formula & functional & remark & BDE(0 K) [eV] \\
\hline
gas-phase dissociation SiMe3(StBu) → SiMe2(StBu) + CH3 & r2SCAN-D4//ωB97X-D3(BJ) & not checked against measurements & 3.47 \\
the gas-phase dissociation MoO2Cl(OMe) → MoO2Cl + OCH3 & PBE0-D3(BJ)//ωB97X-D3(BJ) & not checked against measurements & 4.05 \\
the gas-phase dissociation WF(OH) → W(OH) + F & CCSD(T)//ωB97X-D3(BJ) & not checked against measurements; a ground state's spin is unsure & 6.28 \\
HfCl3(OCH2CF3) → HfCl3 + OCH2CF3 (gas phase) & B2GP-PLYP-D3(BJ)//ωB97X-D3(BJ) & not checked against measurements & 5.50 \\
unimolecular decomposition of MoFCl4(g) to MoCl4(g) and F(g) & r2SCAN-D4//ωB97X-D3(BJ) & not checked against measurements & 3.58 \\
gas-phase dissociation GaMe2(iBu) → GaMe2 + iBu & B2GP-PLYP-D3(BJ)//ωB97X-D3(BJ) & not checked against measurements & 3.09 \\
the gas-phase dissociation AlMe2(NHMe) → AlMe(NHMe) + CH3 & r2SCAN-D4//ωB97X-D3(BJ) & not checked against measurements & 3.28 \\
the gas-phase dissociation W(O)H2 → WH2 + O & r2SCAN-D4//ωB97X-D3(BJ) & not checked against measurements & 7.66 \\
the gas-phase dissociation Si(allyl)F3 → SiF3 + allyl & ωB97M-V//ωB97X-D3(BJ) & not checked against measurements & 3.67 \\
gas-phase dissociation Si(SiMe3)Cl3 → Si(SiMe3)Cl2 + Cl & B2GP-PLYP-D3(BJ)//ωB97X-D3(BJ) & not checked against measurements & 4.56 \\
gas-phase dissociation FeCpMe(CO) → FeMe(CO) + Cp & PBE0-D3(BJ)//ωB97X-D3(BJ) & not checked against measurements & 2.84 \\
gas-phase dissociation Hf(NH2)2(NMe2) → Hf(NH2)(NMe2) + NH2 & r2SCAN-D4//ωB97X-D3(BJ) & not checked against measurements & 4.61 \\